First-principles data

Within DFT (PBEsol), the (100) surface of MnNi4Ge [C2/m, #12] (11.2-Å-thick slab) is found to have a surface energy σ of 2.49 J/m^2. Within GAM, Hf4SSeTe6 [Pm, #6] (remark: doubtful: it includes the strain energy of another functional's geometry) is found to have a formation energy from the elements of -0.37 eV per atom. The (100) surface of NbCoAl [Pnma] (9.0 Å film) was studied in r2SCAN meta-GGA, where its work function Φ equals 4.23 eV. Within HSE06 hybrid DFT, the (110) surface of InGaSSe [Pmn2_1, #31] (11.8-Å-thick slab) (remark: doubtful: the cells may differ in a second way, such as a distortion that only some of them made, so their differences needn't come from the stated change) is found to have an E_vac − E_CBM of 3.49 eV. NbMo [Fd-3m, #227] was studied in DFT (PBEsol), where its electronic DOS in a window of about ±0.2 eV centered on the Fermi energy equals 0.633 states/eV per atom, its average Fermi velocity equals 7.855 10⁵ m/s, its Voigt–Reuss–Hill shear modulus equals 87.44 GPa, its E_VRH equals 233.2 GPa, its c11 equals 406.4 GPa and its c12 equals 147.1 GPa. Within optB88-vdW, LuAlSi [Cmcm] is found to have an electronic DOS in a window of about ±0.2 eV centered on the Fermi energy of 0.286 states/eV per atom. Within optB86b-vdW, an indium dopant on a silicon site in CaRhSi [P4/nmm, #129] (substitution level 1/8) (remark: doubtful: it includes the strain energy of another functional's geometry) is found to have a ΔE_sub of 1.02 eV. Within HSE06+D3(BJ), a titanium dopant on a scandium site in ScBiSe3 [R3m, #160] (Ti doping level: 25%) is found to have a total spin magnetic moment of the cell of 1 μ_B and a highest spin moment of any atom of 0.872 μ_B. Within DFT (PBEsol), an iodine dopant on a tellurium site (site 3 of 4) in Cd2ZnSeTe2 [P3m1, #156] (substitution level 1/16) is found to have a ΔE_sub of 0.45 eV. A neutral tin antisite on the germanium site (next to 2 Ge, 1 Si and 1 Sn) in Si5Ge4Sn [Cm, #8] (30-atom supercell, referenced to the pure elements) was studied in r2SCAN meta-GGA, where its formation energy equals 0.38 eV. The (100) surface of NiIn3 [P4_2/mnm, #136] (16.9-Å-thick slab) was studied in HSE06 hybrid DFT (remark: doubtful: it includes the strain energy of another functional's geometry), where its surface energy σ equals 0.71 J/m^2. Within DFT (PBEsol), a (100) film of NbFe4B2 (about 8 Å thick (on the ordered crystal's own axes), with Ru for the outermost Fe) is found to have a work function Φ of 4.90 eV.